With harmonic transition-state theory on optB88-vdW//rev-vdW-DF2, we obtain for the reaction Ir(acac)(CO)2* → Ir(CH3C(O)CC(CH3)O)(CO)2* + H* on Ir(111) precovered with 6.2 CH3 per nm² (1.61 nm² cell, acac: acetylacetonate) (remark: the same calculation in rev-vdW-DF2 missed its lab check on clean surfaces' barriers; the barrier may be too high, as the path starts above the reactants' lowest state; may be too fast, as any rise to the separated fragments isn't counted) a log10 of the forward rate constant in s⁻¹ (200 °C) of -9.0, a log10 of the forward rate constant in s⁻¹ (300 °C) of -5.3, a log10 of the forward rate constant in s⁻¹ (400 °C) of -2.7 and a log10 of the reaction probability per collision from the gas (300 °C, if the layer doesn't block it) of -10.7.

Calculations on Ni(CH2CHCH2)(a) → Ni(a) + CH2CHCH2(a) on the NiAl(110) surface terminated by both Al and Ni with harmonic transition-state theory on r²SCAN+rVV10//rev-vdW-DF2 (remark: the same calculation in rev-vdW-DF2 missed its lab check on barriers) yield a log10 of the forward rate constant in s⁻¹ (200 °C) of -2.2, a log10 of the forward rate constant in s⁻¹ (300 °C) of 0.2, a log10 of the forward rate constant in s⁻¹ (400 °C) of 1.9 and a log10 of the backward rate constant in s⁻¹ (300 °C, per site at unit coverages) of 9.4.

With harmonic transition-state theory on optB88-vdW//rev-vdW-DF2, we obtain for the decomposition of surface-bound AlHCl to surface-bound AlCl and hydrogen adatom on Mo(110) (remark: the same calculation in rev-vdW-DF2 missed its lab check on barriers) a log10 of the forward rate constant in s⁻¹ (200 °C) of 11.6, a log10 of the forward rate constant in s⁻¹ (300 °C) of 11.9, a log10 of the forward rate constant in s⁻¹ (400 °C) of 12.1 and a log10 of the backward rate constant in s⁻¹ (300 °C, per site at unit coverages) of 10.5.

Calculations on Rh(CH3C(O)CC(CH3)O)* → Rh* + CH3C(O)CC(CH3)O* on RhAl(110) (mixed Al/Rh termination) with harmonic transition-state theory on optB88-vdW//rev-vdW-DF2 (remark: the same calculation in rev-vdW-DF2 missed its lab check on barriers) yield a log10 of the forward rate constant in s⁻¹ (200 °C) of 11.6, a log10 of the forward rate constant in s⁻¹ (300 °C) of 11.9, a log10 of the forward rate constant in s⁻¹ (400 °C) of 12.1 and a log10 of the backward rate constant in s⁻¹ (300 °C, per site at unit coverages) of 11.9.

With harmonic transition-state theory on optB88-vdW//rev-vdW-DF2, we obtain for amidine formation on Ru(10-11) via Me-amd(ad) + NH3(ad) → HMe-amd(ad) + NH2(ad) (HMe-amd: N,N'-dimethylacetamidine, Me-amd: N,N'-dimethylacetamidinate) (remark: the same calculation in rev-vdW-DF2 missed its lab check on barriers; the barrier may be too low, as DFT didn't follow the whole path) a log10 of the forward rate constant in s⁻¹ (200 °C, per site at unit coverages) of 3.0, a log10 of the forward rate constant in s⁻¹ (300 °C, per site at unit coverages) of 4.4, a log10 of the forward rate constant in s⁻¹ (400 °C, per site at unit coverages) of 5.4 and a log10 of the backward rate constant in s⁻¹ (300 °C, per site at unit coverages) of 6.3.

Calculations on the reaction Rh(C2H4)2(acac)* + H* → Rh(C2H4)2* + Hacac* on Rh(211) (Hacac: acetylacetone (enol), acac: acetylacetonate) with harmonic transition-state theory on optB88-vdW//rev-vdW-DF2 (remark: the same calculation in rev-vdW-DF2 missed its lab check on barriers; only an estimate, as no saddle converged) yield a log10 of the forward rate constant in s⁻¹ (200 °C, per site at unit coverages) of 0.4, a log10 of the forward rate constant in s⁻¹ (300 °C, per site at unit coverages) of 2.8 and a log10 of the forward rate constant in s⁻¹ (400 °C, per site at unit coverages) of 4.6.

With harmonic transition-state theory on rev-vdW-DF2, we obtain for the dissociation of adsorbed SiClI into adsorbed SiCl and adsorbed I on the Si-terminated (021) surface of C49-TiSi2 (indexed with a < c < b) (remark: this method missed its lab check on barriers; the saddle is mainly another motion than the bond's breaking) a log10 of the forward rate constant in s⁻¹ (200 °C) of 11.0, a log10 of the forward rate constant in s⁻¹ (300 °C) of 11.3, a log10 of the forward rate constant in s⁻¹ (400 °C) of 11.6 and a log10 of the backward rate constant in s⁻¹ (300 °C, per site at unit coverages) of 3.7.

With harmonic transition-state theory on RPBE//rev-vdW-DF2, we obtain for the surface reaction C2H2_ads → CHC_ads + H_ads on NiSi(111), Ni/Si termination a log10 of the forward rate constant in s⁻¹ (200 °C) of -6.9, a log10 of the forward rate constant in s⁻¹ (300 °C) of -3.4, a log10 of the forward rate constant in s⁻¹ (400 °C) of -0.9, a log10 of the backward rate constant in s⁻¹ (300 °C, per site at unit coverages) of 2.8 and a log10 of the reaction probability per collision from the gas (300 °C) of -1.7.

Calculations on the reaction SiH2Cl* → SiH2* + Cl* on Si-terminated IrSi(011) (axes b < a < c) with harmonic transition-state theory on optB88-vdW//rev-vdW-DF2 (remark: the same calculation in rev-vdW-DF2 missed its lab check on barriers) yield a log10 of the forward rate constant in s⁻¹ (200 °C) of 11.6, a log10 of the forward rate constant in s⁻¹ (300 °C) of 11.8, a log10 of the forward rate constant in s⁻¹ (400 °C) of 12.0 and a log10 of the backward rate constant in s⁻¹ (300 °C, per site at unit coverages) of 8.8.

Calculations on the reaction SiHN(CH3)2* → SiN(CH3)2* + H* on Si-terminated tetragonal WSi2(112) with harmonic transition-state theory on RPBE//rev-vdW-DF2 (remark: the surface itself rearranges; the barrier may be too low, as DFT didn't follow the whole path) yield a log10 of the forward rate constant in s⁻¹ (200 °C) of 7.2, a log10 of the forward rate constant in s⁻¹ (300 °C) of 8.4 and a log10 of the forward rate constant in s⁻¹ (400 °C) of 9.2.

With harmonic transition-state theory on r²SCAN+rVV10//rev-vdW-DF2, we obtain for COOH* → CO* + OH* on Al-terminated Al3Ta(110) (remark: the same calculation in rev-vdW-DF2 missed its lab check on barriers) a log10 of the forward rate constant in s⁻¹ (200 °C) of 6.4, a log10 of the forward rate constant in s⁻¹ (300 °C) of 7.5, a log10 of the forward rate constant in s⁻¹ (400 °C) of 8.2 and a log10 of the backward rate constant in s⁻¹ (300 °C, per site at unit coverages) of -0.7.

Calculations on the surface reaction TiF2(ads) + H(ads) → TiF(ads) + HF(ads) on N/Ti-terminated TiN(100) with harmonic transition-state theory on optB88-vdW//rev-vdW-DF2 (remark: the same calculation in rev-vdW-DF2 missed its lab check on barriers; freeing the products takes more than this barrier; a reactant or product has no intact minimum) yield a log10 of the forward rate constant in s⁻¹ (200 °C, per site at unit coverages) of -15.1, a log10 of the forward rate constant in s⁻¹ (300 °C, per site at unit coverages) of -10.1 and a log10 of the forward rate constant in s⁻¹ (400 °C, per site at unit coverages) of -6.6.

With harmonic transition-state theory on rev-vdW-DF2, we obtain for the decomposition step of surface-bound cyclic CH2CH2CH2CH2CH to cyclic CH2CH2CH2CHCH plus adsorbed H on Al/Sc-terminated Al3Sc(111) (remark: this method missed its lab check on barriers) a log10 of the forward rate constant in s⁻¹ (200 °C) of 7.9, a log10 of the forward rate constant in s⁻¹ (300 °C) of 8.9, a log10 of the forward rate constant in s⁻¹ (400 °C) of 9.5 and a log10 of the backward rate constant in s⁻¹ (300 °C, per site at unit coverages) of 8.0.

With harmonic transition-state theory on rev-vdW-DF2, we obtain for SiBrI2_ads → SiI2_ads + Br_ads on silicon-terminated Mo3Si(110) (remark: this method missed its lab check on barriers) a log10 of the forward rate constant in s⁻¹ (200 °C) of 8.3, a log10 of the forward rate constant in s⁻¹ (300 °C) of 9.1, a log10 of the forward rate constant in s⁻¹ (400 °C) of 9.6 and a log10 of the backward rate constant in s⁻¹ (300 °C, per site at unit coverages) of 9.0.

With harmonic transition-state theory on RPBE//rev-vdW-DF2, we obtain for the CH3OH* + F* → CH3O* + HF* step on the (110) surface of W (remark: a lower minimum lies just before the saddle) a log10 of the forward rate constant in s⁻¹ (200 °C, per site at unit coverages) of 8.1, a log10 of the forward rate constant in s⁻¹ (300 °C, per site at unit coverages) of 9.0 and a log10 of the forward rate constant in s⁻¹ (400 °C, per site at unit coverages) of 9.6.

Calculations on the surface reaction H2O(ads) + I(ads) → HI(ads) + OH(ads) on Si-terminated PtSi(011) (lattice parameters b < a < c) with harmonic transition-state theory on rev-vdW-DF2 (remark: this method missed its lab check on barriers) yield a log10 of the forward rate constant in s⁻¹ (200 °C, per site at unit coverages) of 9.4, a log10 of the forward rate constant in s⁻¹ (300 °C, per site at unit coverages) of 9.9, a log10 of the forward rate constant in s⁻¹ (400 °C, per site at unit coverages) of 10.3 and a log10 of the backward rate constant in s⁻¹ (300 °C, per site at unit coverages) of 11.2.

With harmonic transition-state theory on rev-vdW-DF2, we obtain for the reaction Mo(N(CH3)2)4* → Mo(CH3NCH2)(N(CH3)2)3* + H* on Mo/N-terminated β-Mo2N(001) (remark: this method missed its lab check on barriers) a log10 of the forward rate constant in s⁻¹ (200 °C) of 7.4, a log10 of the forward rate constant in s⁻¹ (300 °C) of 8.3, a log10 of the forward rate constant in s⁻¹ (400 °C) of 9.0, a log10 of the backward rate constant in s⁻¹ (300 °C, per site at unit coverages) of 1.4 and a log10 of the reaction probability per collision from the gas (300 °C) of 0.0.

With harmonic transition-state theory on r²SCAN+rVV10//rev-vdW-DF2, we obtain for SiCl2I* → SiCl2* + I* on the Si-terminated tetragonal MoSi2(112) surface (remark: the same calculation in rev-vdW-DF2 missed its lab check on barriers) a log10 of the forward rate constant in s⁻¹ (200 °C) of 10.3, a log10 of the forward rate constant in s⁻¹ (300 °C) of 10.7, a log10 of the forward rate constant in s⁻¹ (400 °C) of 10.9 and a log10 of the backward rate constant in s⁻¹ (300 °C, per site at unit coverages) of 6.8.

Calculations on CH3CC_ads → CH2CC_ads + H_ads on aluminum-terminated Al3Ti(110) with harmonic transition-state theory on rev-vdW-DF2 (remark: this method missed its lab check on barriers) yield a log10 of the forward rate constant in s⁻¹ (200 °C) of 0.6, a log10 of the forward rate constant in s⁻¹ (300 °C) of 2.7, a log10 of the forward rate constant in s⁻¹ (400 °C) of 4.2 and a log10 of the backward rate constant in s⁻¹ (300 °C, per site at unit coverages) of 4.7.

Calculations on the reaction Ta(NH2)F2* → Ta(NH)F2* + H* on N-terminated ε-TaN(10-11) with harmonic transition-state theory on rev-vdW-DF2 (remark: this method missed its lab check on barriers) yield a log10 of the forward rate constant in s⁻¹ (200 °C) of 3.2, a log10 of the forward rate constant in s⁻¹ (300 °C) of 4.9, a log10 of the forward rate constant in s⁻¹ (400 °C) of 6.1 and a log10 of the backward rate constant in s⁻¹ (300 °C, per site at unit coverages) of -5.5.

Calculations on the reaction RuCp2* + H* → Ru(Cp)* + CpH* on Al-terminated RuAl(100) with harmonic transition-state theory on r²SCAN+rVV10//rev-vdW-DF2 (remark: the same calculation in rev-vdW-DF2 missed its lab check on barriers; the path may rise further; only an estimate, as no saddle converged) yield a log10 of the forward rate constant in s⁻¹ (200 °C, per site at unit coverages) of -6.0, a log10 of the forward rate constant in s⁻¹ (300 °C, per site at unit coverages) of -3.0, a log10 of the forward rate constant in s⁻¹ (400 °C, per site at unit coverages) of -0.9 and a log10 of the backward rate constant in s⁻¹ (300 °C, per site at unit coverages) of -16.5.

With harmonic transition-state theory on r²SCAN+rVV10//rev-vdW-DF2, we obtain for the reaction Ti(CH3)(Cp)* → Ti(CH3)* + (Cp)* on Si-terminated TiSi(210) (axes b < c < a) (remark: the same calculation in rev-vdW-DF2 missed its lab check on barriers; the saddle has no imaginary mode on a rigid slab; DFT didn't follow the whole path) a log10 of the forward rate constant in s⁻¹ (200 °C) of -6.6, a log10 of the forward rate constant in s⁻¹ (300 °C) of -3.2, a log10 of the forward rate constant in s⁻¹ (400 °C) of -0.8 and a log10 of the backward rate constant in s⁻¹ (300 °C, per site at unit coverages) of 10.2.

Calculations on C2H5_ads → C2H4_ads + H_ads on silicon-terminated NiSi2(111) with harmonic transition-state theory on RPBE//rev-vdW-DF2 yield a log10 of the forward rate constant in s⁻¹ (200 °C) of -4.2, a log10 of the forward rate constant in s⁻¹ (300 °C) of -1.2, a log10 of the forward rate constant in s⁻¹ (400 °C) of 1.0 and a log10 of the backward rate constant in s⁻¹ (300 °C, per site at unit coverages) of 4.3.

Calculations on *COOH → *CO2 + *H on theta-CuAl2(001) (Al-terminated) with harmonic transition-state theory on optB88-vdW//rev-vdW-DF2 (remark: the same calculation in rev-vdW-DF2 missed its lab check on barriers) yield a log10 of the forward rate constant in s⁻¹ (200 °C) of 5.7, a log10 of the forward rate constant in s⁻¹ (300 °C) of 7.0, a log10 of the forward rate constant in s⁻¹ (400 °C) of 7.8 and a log10 of the backward rate constant in s⁻¹ (300 °C, per site at unit coverages) of -1.0.